hybrid DFT (HSE06) run on rock-salt MgO, P_i diffusion, path: the lowest for long-range travel, charge +3 (remark: a rival form or path lies close; not checked against measurements) finished: minimum eigenvalue of ΔPij = Pij(saddle) − ⟨Pij(ground state)⟩, averaged over orientations, P being the elastic dipole tensor (positive for expansion) = -5.5 eV, ΔP2 (ΔP1 ≤ ΔP2 ≤ ΔP3), principal values of the saddle-point elastic dipole minus the orientation-averaged ground-state dipole, positive = expansive = 2.5 eV, largest principal value of the saddle-point elastic dipole tensor relative to the orientationally averaged ground-state dipole tensor (positive for lattice expansion) = 15.4 eV
r2SCAN+rVV10 run on SiMe3(NHSiMe3) adsorbed on bare α-quartz SiO2(0001), closed by siloxane bridges, coverage 0.70 per nm², intact finished: E_def,surf = 0.00 eV, ΔE_def of the adsorbate = 0.02 eV, interaction energy (E_int) of the distorted fragments, adsorbate and surface = -0.52 eV, E_ads,nl (nonlocal dispersion part of the adsorption energy) = -0.40 eV
RPBE//rev-vdW-DF2 run on decomposition of adsorbed SiClOC(CH3)(CHC(CH3)(O)) to adsorbed acetylacetonate and adsorbed SiCl on the silicon-terminated (111) surface of CoSi2, acac: acetylacetonate (remark: not checked against measurements) finished: ΔE_rxn (species adsorbed separately) = -0.20 eV
ωB97M-V//ωB97X-D3(BJ) run on gas-phase dissociation ZnMe(hfac)⁻ → Zn(hfac) + CH3⁻, hfac: hexafluoroacetylacetonato (remark: not checked against measurements) finished: energy change on dissociation at 0 K = 4.92 eV